BiVTe₃ (bismuth vanadium telluride), 2D sheet
functional: DFT (LDA)
average DOS within approximately ±0.2 eV of the Fermi level: 0.598 states/eV per atom
DOS spin polarization near EF: 99.98 %
largest on-site spin moment: 1.975 μB